{"compound": "amorphous InGaZnO4 of low density (5.53 g/cm³)", "system": "O atom (bonded to 3 Ga at 1.89 to 1.92 Å), defect-free, quenched sample 4", "method": "LAK on r2SCAN geometries", "remark": "such values missed their lab check; a learned potential made the glass", "¹⁷O quadrupole coupling C_Q (eQV_zz/h) [MHz]": 5.18}